{"compound": "clean (100) surface of silicon with p(2×2) ordering of buckled dimers", "system": "F atom (bonded to C; one of 6 alike) of intact adsorbed hexafluorobutadiene, coverage 0.85 per nm²", "method": "PBEsol ΔSCF on r²SCAN+rVV10 geometries", "remark": "not checked against measurements", "ΔBE(F 1s) vs. F bonded to C at 1.31 Å in C4F6(g) [eV]": -3.63}
{"compound": "non-crystalline Al2O3 carrying 7.2 OH per nm² of surface", "system": "F atom (in F5Mo; bonded to Mo; accepting 2 H bonds from O) of reacted MoF6 (split into F5MoO (with O from the slab, with no bond to the surface) and F (on Al)), coverage 0.90 per nm²", "method": "r²SCAN ΔSCF on r²SCAN+rVV10 geometries", "remark": "not checked against measurements; one small patch, and a learned potential made the glass; the surface is metastable, as it has a lower form; includes a rearrangement of the slab; other products may be lower", "F 1s binding energy minus that of F bonded to Mo in gaseous MoF6 [eV]": -3.41, "initial-state part of BE(F 1s) − BE(1s of Mo-bonded F in MoF6 gas) [eV]": -3.01, "F 1s BE shift due to final-state effects, referenced to F bound to Mo in MoF6 vapor [eV]": -0.40}
{"compound": "bare monoclinic HfO2(-111)", "system": "F atom (bonded to 2 Hf of the surface) of reacted XeF2 (split into Xe (on Hf) and 2 × F (on Hf)), coverage 0.76 per nm²", "method": "r²SCAN ΔSCF on r²SCAN+rVV10 geometries", "remark": "not checked against measurements; other products may be lower", "F 1s binding energy minus that of F bonded to Xe in gaseous XeF2 [eV]": -1.09, "initial-state part of BE(F 1s) − BE(1s of Xe-bonded F in XeF2 gas) [eV]": -0.05, "F 1s BE shift due to final-state effects, referenced to F bound to Xe in XeF2 vapor [eV]": -1.04}
{"compound": "amorphous SiO2 with 4.1 OH per nm²", "system": "F atom (bonded to Si of the surface; one of 2 alike) of reacted NF3 (split into FNO (with O from the slab, with no bond to the surface) and 2 × F (on Si)), coverage 0.69 per nm²", "method": "PBEsol ΔSCF on r²SCAN+rVV10 geometries", "remark": "not checked against measurements; one small patch, and a learned potential made the glass; the surface is metastable, as it has a lower form; other products may be lower", "F 1s binding energy minus that of F bonded to N in gaseous NF3 [eV]": -2.09}